| Crystal | Symmetry | Functional | Result |
|---|---|---|---|
| orthorhombic Co6OF11 | Amm2, no. 38 | r2SCAN+U | hydrostatic bulk modulus 119 GPa |
| rhombohedral Sn4BaSb2 | R-3m, no. 166 | r2SCAN+rVV10 | hydrostatic bulk modulus 30.6 GPa; universal anisotropy index 4.7 |